Computed values

With HSE06+D3, we obtain for Ba2 Cu2 F1 Mg1 O5 Sc1 Se1 Sr2 Te1 in P4/nmm, No. 129 a theoretical bandgap of 2.67 eV.
With HSE06, we obtain for NaMg2AlTe4 in Pc a theoretical bandgap of 2.85 eV.
Calculations on Ge1 La1 Si3 Th1 in Imm2, No. 44 with HSE06 yield a theoretical bandgap of 0.00 eV.
Calculations on Ge2 Hf1 Si1 in I-42d, No. 122 with HSE06 yield a theoretical bandgap of 0.00 eV.
With HSE06, we obtain for S35 Tc1 W18 in P3m1, No. 156 a theoretical bandgap of 1.50 eV.
Calculations on ReN2H in P63mc with r2SCAN+rVV10 yield a theoretical bandgap of 0.00 eV.
Calculations on KBa4SiS4 in Pban with HSE06 yield a theoretical bandgap of 1.18 eV.
With HSE06, we obtain for lead diselenite in C2/c, No. 15 a theoretical bandgap of 3.79 eV.
With HSE06, we obtain for Mg1 Rb2 Se2 Si1 Te2 in P2$_{1}$2$_{1}$2, No. 18 a theoretical bandgap of 2.72 eV.
Calculations on Sn3GeO8 in P21/c with HSE06 yield a theoretical bandgap of 2.90 eV.
Calculations on Be1 Cu2 S4 Si1 in I-42m, No. 121 with DD-r2SCANH with spin-orbit coupling yield a theoretical bandgap of 2.91 eV.
Calculations on Al1 Mg1 P2 Rb1 in P2/c, No. 13 with HSE06 yield a theoretical bandgap of 2.29 eV.
Calculations on Os2 Ru1 Te1 V2 in I4/mmm, No. 139 with r2SCANh yield a theoretical bandgap of 0.00 eV.
Calculations on In16 S16 Sb1 Te7 in Cmm2, No. 35 with HSEsol yield a theoretical bandgap of 1.73 eV.
Calculations on C1 N1 Ti2 in R-3m, No. 166 with GGA-PBEsol yield a theoretical bandgap of 0.00 eV.
With HSE06, we obtain for PrNdF6 in P321 (remark: 4f levels left out) a theoretical bandgap of 9.93 eV.